| Formula | Space group | Case | experiment | Theory | Remark | Result |
|---|---|---|---|---|---|---|
| CdZn4Se4Te | Imm2, No. 44 | - | - | DFT (PBEsol) | - | lowest optical phonon at the zone centre (negative if imaginary) 34.88 cm⁻¹ |
| In6WO12 | R-3, No. 148 | under uniaxial strain of -3.6% in the [0001] direction, other dimensions fixed | - | DFT (r2SCAN) | - | lowest optical phonon at the zone centre (negative if imaginary) 94.48 cm⁻¹; mean electronic relative permittivity 4.757; long-wavelength refractive index (mean over directions) 2.181; birefringence (extraordinary less ordinary index) -0.076 |
| TaNb2C3 | P-6m2, No. 187 | - | - | SevenNet-l3i5 (machine-learned potential) | - | lowest optical phonon at the zone centre (negative if imaginary) 60.10 cm⁻¹ |
| CdZn4Se2Te3 | R3m, No. 160 | uniaxial [1-100] strain of -1% | - | Stillinger-Weber (force field) | - | lowest optical phonon at the zone centre (negative if imaginary) 33.12 cm⁻¹ |
| Ga3AlPN3 | Pm, No. 6 | uniaxial [100] strain of -0.8% | - | SevenNet-0 (machine-learned potential) | - | lowest optical phonon at the zone centre (negative if imaginary) 91.27 cm⁻¹ |
| Ti5Ga | Cmmm, No. 65 | uniaxial [001] strain of +2% | - | SevenNet-0 (machine-learned potential) | doubtful: it relaxed to a cell whose proportions differ from the given one's by over 8% | lowest optical phonon at the zone centre (negative if imaginary) 81.52 cm⁻¹ |
| CdZn4S2Te3 | R3m, No. 160 | (10-10) in-plane biaxial strain of -1.6% | - | MACE-MPA-0+D3(BJ) (machine-learned potential) | - | lowest optical phonon at the zone centre (negative if imaginary) 22.46 cm⁻¹ |
| Mo2Nb3N5 | P-6m2 | - | - | DFT (PBEsol) | - | lowest optical phonon at the zone centre (negative if imaginary) 101.4 cm⁻¹; resistivity from phonons at 300 K (in the basal plane) 63.71 μΩ cm; resistivity from phonons at 300 K (along c) 133.0 μΩ cm; electron-phonon coupling constant λ 1.363; electrons' mean free path at 300 K 2.484 nm |
| Ag2HgSnS3Se | Cm, No. 8 | uniaxial [010] strain of -1% | - | BEEF-vdW | - | lowest optical phonon at the zone centre (negative if imaginary) 20.43 cm⁻¹ |
| SeTe2 | P1 | -0.5% biaxial strain in the (001) plane | - | rVV10 | - | lowest optical phonon at the zone centre (negative if imaginary) 46.50 cm⁻¹ |
| LiBiO2 | C2/c | - | - | DFT (PBEsol) | - | lowest optical phonon at the zone centre (negative if imaginary) 77.83 cm⁻¹; mean lattice thermal conductivity at 300 K 3.137 W/(m K); mean lattice thermal conductivity at 300 K with a single isotope of each element 3.145 W/(m K) |
| Ru2Rh4In5Ga | I4mm, No. 107 | under uniaxial strain of +3% in the [110] direction, other dimensions fixed | - | DFT (PBEsol) | - | lowest optical phonon at the zone centre (negative if imaginary) 59.03 cm⁻¹ |
| Ba4Tl3InP4 | Cm, No. 8 | - | - | DFT (r2SCAN) | - | lowest optical phonon at the zone centre (negative if imaginary) 44.38 cm⁻¹ |
| TaMoVCrC2 | P4mm, No. 99 | uniaxial [110] strain of -2% | - | PET-OMat-S (machine-learned potential) | - | lowest optical phonon at the zone centre (negative if imaginary) 133.6 cm⁻¹ |
| chalcopyrite ZnGeP2 | - | (110) in-plane biaxial strain of -0.5% | unstrained ZnGeP2 (chalcopyrite, I-42d): electronic permittivity 10.07, refractive index 3.1 (mid-infrared) | DFT (r2SCAN) | - | lowest optical phonon at the zone centre (negative if imaginary) 101.0 cm⁻¹; mean electronic relative permittivity 10.51; long-wavelength refractive index (mean over directions) 3.242 |
| Zr4RhCu | Cmmm | - | - | hybrid DFT (HSE06) | - | lowest optical phonon at the zone centre (negative if imaginary) 86.88 cm⁻¹ |
| hcp Ni | P6_3/mmc, No. 194 | +4.5% shear, axes [1-100] and [11-20] | - | HSE12 | - | lowest optical phonon at the zone centre (negative if imaginary) 117.1 cm⁻¹ |
| Li2SiSSe2 | Cmc2_1, No. 36 | lattice fixed to that of Li2GeSSe2 | - | DFT (r2SCAN) | - | lowest optical phonon at the zone centre (negative if imaginary) 59.99 cm⁻¹ |
| Au4Ag3 | I4/mmm, No. 139 | - | - | DFT (PBEsol) | - | lowest optical phonon at the zone centre (negative if imaginary) 37.91 cm⁻¹ |
| ordered Hf0.75Ti0.25O2 | C2/m, No. 12 | -2.4% equibiaxial strain in (001), other strain components zero | - | DFT (PBEsol) | - | lowest optical phonon at the zone centre (negative if imaginary) 63.40 cm⁻¹; mean electronic relative permittivity 5.473; long-wavelength refractive index (mean over directions) 2.339 |
| Ti2WNi | P4/mmm, No. 123 | - | - | DFT (PBEsol) | - | lowest optical phonon at the zone centre (negative if imaginary) 149.3 cm⁻¹ |
| SrB2PtO6 | R-3, No. 148 | - | - | DFT (PBEsol) | - | lowest optical phonon at the zone centre (negative if imaginary) 118.7 cm⁻¹; mean electronic relative permittivity 4.483; long-wavelength refractive index (mean over directions) 2.117; birefringence (extraordinary less ordinary index) -0.414 |
| Na2Al2S3Te | C2, No. 5 | - | - | DFT (PBEsol) | - | lowest optical phonon at the zone centre (negative if imaginary) 69.00 cm⁻¹; mean electronic relative permittivity 4.660; long-wavelength refractive index (mean over directions) 2.159 |
| Ga2BP3 | Cmc21 | -0.75% uniaxial strain along [010] | - | DFT (PBEsol) | - | lowest optical phonon at the zone centre (negative if imaginary) 94.95 cm⁻¹; mean electronic relative permittivity 10.97; long-wavelength refractive index (mean over directions) 3.312 |